Computed values

| compound | space group | system | method | specific surface energy [J m-2] |
|---|---|---|---|---|
| GaGe14Bi | F-43m, No. 216 | (111) face | DFT (r2SCAN) | 0.96 |